[r2SCAN+rVV10] orthorhombic Nb2MoO8 in Cmcm, #63: magnetization M = 0.0 Bohr magnetons per atom
[r2SCAN] tetragonal MgAg6In in P4/mmm, #123: magnetization M = 0.0 Bohr magnetons per atom
[r2SCAN] orthorhombic OsAs2Se in Pnnm, #58: D_calc = 9.34 g/cc, energy relative to the most stable decomposition products = 167 meV atom⁻¹, atomization energy per atom = 4.20 eV per atom
[r2SCAN] Ta33Ni7Si8 in I422: ΔHf = -0.4 eV per atom
[r2SCAN] Y2Al25N27 in Imm2: ΔHf = -1.5 eV per atom
[derived from a search for surface states (r2SCAN)] MgGeP2 in Pna21 (remark: may differ on a face or cut of like energy): surface-to-bulk band gap ratio (semilocal DFT) = 88 %
[r2SCAN] monoclinic Ag2Hg2SiSe3S2 in P21, #4: magnetization M = 0.0 Bohr magnetons per atom
[r2SCAN] orthorhombic YGe2 in Cmcm, #63, elements: metals: formation energy E_f of the most favorable swap defect between two different elements = 2.20 eV